Simulation summary

Q: What does r²SCAN give for La2MnRu3As4 (P-4m2)?
A: The enthalpy of formation is -0.80 eV/atom.

Task: estimate the PBEsol+SOC result for CaZr2Mo (P4/mmm) (remark: doubtful: it includes the strain energy of another functional's geometry).
Answer: enthalpy of formation 0.15 eV/atom

Task: estimate the LDA result for In<sub>3</sub>GaTe<sub>3</sub>Se (Cm, #8) (remark: doubtful: it includes the strain energy of another functional's geometry).
Answer: enthalpy of formation -0.31 eV/atom

Task: estimate the PBEsol result for Mg2GeO4 (Imma).
Answer: enthalpy of formation -2.40 eV/atom

Q: What does r²SCAN give for HfPo (Fm-3m, #225)?
A: The enthalpy of formation is 0.28 eV/atom.

Q: What does PBEsol give for BaSrAg2O8 (P1)?
A: The enthalpy of formation is -1.06 eV/atom.

Q: What does WC give for AgBi2F8 (C2/m)?
A: The enthalpy of formation is -2.09 eV/atom.

Task: estimate the LDA result for KAuS<sub>2</sub>O<sub>8</sub> (P-1, #2) (remark: doubtful: it includes the strain energy of another functional's geometry).
Answer: enthalpy of formation -1.51 eV/atom